Computed values

## 9R lithium metal
RPBE + Boltzmann transport results
electron mean free path at 295 K, as ρλ over the phonon-limited resistivity (along a): 10.2 nm
electron mean free path at 295 K, as ρλ over the phonon-limited resistivity (along c): 10.6 nm
current-weighted electron mean free path at 295 K (along a): 10.9 nm
current-weighted electron mean free path at 295 K (along c): 11.3 nm

## LuGe2 in Cmcm
r2SCAN + Boltzmann transport results
remark: this method missed its lab check
electron mean free path at 295 K, as ρλ over the phonon-limited resistivity (along a): 5.50 nm
electron mean free path at 295 K, as ρλ over the phonon-limited resistivity (along b): 4.97 nm
electron mean free path at 295 K, as ρλ over the phonon-limited resistivity (along c): 5.73 nm
current-weighted electron mean free path at 295 K (along a): 5.87 nm
current-weighted electron mean free path at 295 K (along b): 5.38 nm
current-weighted electron mean free path at 295 K (along c): 6.06 nm

## Rh2As in Fm-3m
PBEsol + Boltzmann transport results
remark: the same calculation in r2SCAN missed its lab check
electron mean free path at 295 K, as ρλ over the phonon-limited resistivity: 23.6 nm
current-weighted electron mean free path at 295 K: 24.0 nm

## hcp Ca in P63/mmc
RPBE + Boltzmann transport results
electron mean free path at 295 K, as ρλ over the phonon-limited resistivity (along a): 24.6 nm
electron mean free path at 295 K, as ρλ over the phonon-limited resistivity (along c): 22.5 nm
current-weighted electron mean free path at 295 K (along a): 32.9 nm
current-weighted electron mean free path at 295 K (along c): 27.1 nm

## γ2′-AuCd
RPBE + Boltzmann transport results
remark: the same calculation in r2SCAN missed its lab check
electron mean free path at 295 K, as ρλ over the phonon-limited resistivity (along a): 9.85 nm
electron mean free path at 295 K, as ρλ over the phonon-limited resistivity (along b): 8.85 nm
electron mean free path at 295 K, as ρλ over the phonon-limited resistivity (along c): 8.94 nm
current-weighted electron mean free path at 295 K (along a): 10.2 nm
current-weighted electron mean free path at 295 K (along b): 9.41 nm
current-weighted electron mean free path at 295 K (along c): 9.28 nm

## L12 zirconium trialuminide in Pm-3m, #221
r2SCAN with spin–orbit coupling + Boltzmann transport results
remark: the same calculation in r2SCAN missed its lab check
electron mean free path at 295 K, as ρλ over the phonon-limited resistivity: 9.87 nm
current-weighted electron mean free path at 295 K: 10.4 nm

## B2 ScAg in Pm-3m
PBEsol + Boltzmann transport results
remark: the same calculation in r2SCAN missed its lab check
electron mean free path at 295 K, as ρλ over the phonon-limited resistivity: 4.77 nm
current-weighted electron mean free path at 295 K: 4.96 nm

## SrCu2Si2 in I4/mmm, #139
PBEsol + Boltzmann transport results
remark: the same calculation in r2SCAN missed its lab check
electron mean free path at 295 K, as ρλ over the phonon-limited resistivity (along a): 12.5 nm
electron mean free path at 295 K, as ρλ over the phonon-limited resistivity (along c): 13.9 nm
current-weighted electron mean free path at 295 K (along a): 13.0 nm
current-weighted electron mean free path at 295 K (along c): 14.2 nm

## Heusler LuCu2In in Fm-3m
RPBE + Boltzmann transport results
remark: the same calculation in r2SCAN missed its lab check
electron mean free path at 295 K, as ρλ over the phonon-limited resistivity: 9.16 nm
current-weighted electron mean free path at 295 K: 9.85 nm

## Ta2AlC MAX phase in P63/mmc
RPBE + Boltzmann transport results
remark: the same calculation in r2SCAN missed its lab check
electron mean free path at 295 K, as ρλ over the phonon-limited resistivity (along a): 9.54 nm
electron mean free path at 295 K, as ρλ over the phonon-limited resistivity (along c): 8.21 nm
current-weighted electron mean free path at 295 K (along a): 10.6 nm
current-weighted electron mean free path at 295 K (along c): 8.91 nm

## TiSi2-type titanium digermanide, a < b < c
PBEsol + Boltzmann transport results
remark: the same calculation in r2SCAN missed its lab check
electron mean free path at 295 K, as ρλ over the phonon-limited resistivity (along a): 10.2 nm
electron mean free path at 295 K, as ρλ over the phonon-limited resistivity (along b): 10.0 nm
electron mean free path at 295 K, as ρλ over the phonon-limited resistivity (along c): 11.8 nm
current-weighted electron mean free path at 295 K (along a): 11.1 nm
current-weighted electron mean free path at 295 K (along b): 11.2 nm
current-weighted electron mean free path at 295 K (along c): 12.9 nm

## B2 TiRe
PBEsol + Boltzmann transport results
remark: the same calculation in r2SCAN missed its lab check
electron mean free path at 295 K, as ρλ over the phonon-limited resistivity: 11.6 nm
current-weighted electron mean free path at 295 K: 12.7 nm

## Li2AgSn in F-43m, #216
PBEsol + Boltzmann transport results
remark: the same calculation in r2SCAN missed its lab check
electron mean free path at 295 K, as ρλ over the phonon-limited resistivity: 14.2 nm
current-weighted electron mean free path at 295 K: 14.9 nm

## MoPt2 in Immm, #71
PBEsol + Boltzmann transport results
remark: the same calculation in r2SCAN missed its lab check; the lattice has imaginary phonons at 295 K in one or more functionals
electron mean free path at 295 K, as ρλ over the phonon-limited resistivity (along a): 5.73 nm
electron mean free path at 295 K, as ρλ over the phonon-limited resistivity (along b): 6.40 nm
electron mean free path at 295 K, as ρλ over the phonon-limited resistivity (along c): 6.06 nm
current-weighted electron mean free path at 295 K (along a): 8.23 nm
current-weighted electron mean free path at 295 K (along b): 6.92 nm
current-weighted electron mean free path at 295 K (along c): 6.78 nm

## Pd5AgP in P4/mmm
PBEsol + Boltzmann transport results
remark: the same calculation in r2SCAN missed its lab check
electron mean free path at 295 K, as ρλ over the phonon-limited resistivity (along a): 13.6 nm
electron mean free path at 295 K, as ρλ over the phonon-limited resistivity (along c): 11.7 nm
current-weighted electron mean free path at 295 K (along a): 14.9 nm
current-weighted electron mean free path at 295 K (along c): 13.0 nm

## MoIr3 in P63/mmc, #194
r2SCAN + Boltzmann transport results
remark: this method missed its lab check
electron mean free path at 295 K, as ρλ over the phonon-limited resistivity (along a): 6.46 nm
electron mean free path at 295 K, as ρλ over the phonon-limited resistivity (along c): 5.89 nm
current-weighted electron mean free path at 295 K (along a): 7.52 nm
current-weighted electron mean free path at 295 K (along c): 7.31 nm

## L12 TiIr3
PBEsol + Boltzmann transport results
remark: the same calculation in r2SCAN missed its lab check
electron mean free path at 295 K, as ρλ over the phonon-limited resistivity: 6.77 nm
current-weighted electron mean free path at 295 K: 8.18 nm

## Ni2B (dinickel boride) in I4/mcm, #140
RPBE + Boltzmann transport results
remark: the same calculation in r2SCAN missed its lab check
electron mean free path at 295 K, as ρλ over the phonon-limited resistivity (along a): 8.60 nm
electron mean free path at 295 K, as ρλ over the phonon-limited resistivity (along c): 8.46 nm
current-weighted electron mean free path at 295 K (along a): 9.72 nm
current-weighted electron mean free path at 295 K (along c): 9.67 nm

## HfNi2Si2 in I4/mmm, #139
PBEsol + Boltzmann transport results
remark: the same calculation in r2SCAN missed its lab check
electron mean free path at 295 K, as ρλ over the phonon-limited resistivity (along a): 7.72 nm
electron mean free path at 295 K, as ρλ over the phonon-limited resistivity (along c): 8.53 nm
current-weighted electron mean free path at 295 K (along a): 8.69 nm
current-weighted electron mean free path at 295 K (along c): 9.37 nm

## MnP-type rhodium silicide
r2SCAN + Boltzmann transport results
remark: this method missed its lab check
electron mean free path at 295 K, as ρλ over the phonon-limited resistivity (along a): 4.49 nm
electron mean free path at 295 K, as ρλ over the phonon-limited resistivity (along b): 6.56 nm
electron mean free path at 295 K, as ρλ over the phonon-limited resistivity (along c): 4.68 nm
current-weighted electron mean free path at 295 K (along a): 5.35 nm
current-weighted electron mean free path at 295 K (along b): 9.03 nm
current-weighted electron mean free path at 295 K (along c): 4.94 nm

## Au2InGa2 in P63/mmc
RPBE + Boltzmann transport results
remark: the same calculation in r2SCAN missed its lab check
electron mean free path at 295 K, as ρλ over the phonon-limited resistivity (along a): 7.11 nm
electron mean free path at 295 K, as ρλ over the phonon-limited resistivity (along c): 5.42 nm
current-weighted electron mean free path at 295 K (along a): 7.52 nm
current-weighted electron mean free path at 295 K (along c): 6.34 nm

## C40 niobium disilicide in P6222, #180
r2SCAN + Boltzmann transport results
remark: this method missed its lab check
electron mean free path at 295 K, as ρλ over the phonon-limited resistivity (along a): 5.06 nm
electron mean free path at 295 K, as ρλ over the phonon-limited resistivity (along c): 9.49 nm
current-weighted electron mean free path at 295 K (along a): 5.85 nm
current-weighted electron mean free path at 295 K (along c): 12.4 nm

## YCu2Si2 in I4/mmm, #139
r2SCAN + Boltzmann transport results
remark: this method missed its lab check
electron mean free path at 295 K, as ρλ over the phonon-limited resistivity (along a): 17.2 nm
electron mean free path at 295 K, as ρλ over the phonon-limited resistivity (along c): 14.6 nm
current-weighted electron mean free path at 295 K (along a): 18.2 nm
current-weighted electron mean free path at 295 K (along c): 15.3 nm

## Re2C in P63/mmc, #194
r2SCAN with spin–orbit coupling + Boltzmann transport results
remark: the same calculation in r2SCAN missed its lab check
electron mean free path at 295 K, as ρλ over the phonon-limited resistivity (along a): 14.3 nm
electron mean free path at 295 K, as ρλ over the phonon-limited resistivity (along c): 15.1 nm
current-weighted electron mean free path at 295 K (along a): 14.6 nm
current-weighted electron mean free path at 295 K (along c): 15.9 nm